formula  symmetry  functional  shear elastic modulus [GPa]  Young's modulus [GPa]  experiment
Mn$_4$Cu  I4/mmm  r²SCAN  49  126  -
GaO  Pnnm  r²SCAN+rVV10  41.1  90.8  -
YZrO2N  P63cm  r²SCAN  79  207  -
TaRhCu  Cmcm  r²SCAN  82  218  -
VO  C2/m  r²SCAN+U  109  273  -
MnOs  Pm$\bar{3}$m  r²SCAN  140  355  -
KBaLaTi2ReO9  P4mm  r²SCAN+U  110  277  -
Nb2NiAl3  P63/mmc  r²SCAN  120  291  -
ZnSiO$_3$  Cm  r²SCAN  29  76  -
NaHgAs  P$\bar{6}$2m  r²SCAN+rVV10  18  48  -
TiO$_2$  P4$_2$/nmc  r²SCAN  19  54  TiO2 (phase not stated): Young's modulus = 287 GPa (single crystal); TiO2 (rutile, P42/mnm): shear modulus = 115 GPa (isotropic average)
Gd$_2$UO$_6$  P$\bar{3}$m1  r²SCAN  76  200  -
CrAs  P6$_3$/mmc  r²SCAN  68  166  -
K4HgCdAsP  R3m  r²SCAN  9  23  -
Be$_2$VO$_4$  Cmce  r²SCAN+U  150  371  -
TlSbS$_2$  R$\bar{3}$m  r²SCAN+rVV10  26  67  -
Zr$_2$Fe$_2$Sn  P4/mbm  r²SCAN  60  153  -
Ca$_9$La$_3$Ni$_3$Ti$_5$TaN$_{18}$  Fmm2  r²SCAN  46  123  -
TiNbMn$_4$Sb$_2$  P4/mmm  r²SCAN  36  91  -
BiGaO$_3$  P2$_1$/m  r²SCAN  29  79  -
Mn$_2$Ga$_2$C  P6$_3$/mmc  r²SCAN  78  192  -
CuNiF$_8$  C2/m  r²SCAN  13  34  -
HfRh$_6$Zn$_5$  Cmmm  r²SCAN  81  214  -
Li$_3$Sr$_2$CaBi$_3$  P6$_3$/mcm  r²SCAN+rVV10  28.4  67  -
BeAlAsTe  R3m  r²SCAN+rVV10  43  106  -
VZn$_3$  P4/mmm  r²SCAN  70  172  -
Co$_3$Rh$_5$  C2/m  GGA-PBEsol  88  238  -
GeRuO4  I41md  r²SCAN  134  344  -
Y$_2$MoO$_5$  P4/m  r²SCAN  67  177  -
Li2NbO3  Immm  r²SCAN  101  247  -
MnPd$_4$Ag  P4/mmm  r²SCAN  50  135  -
FeRhO$_3$  R3m  r²SCAN+U  85  226  -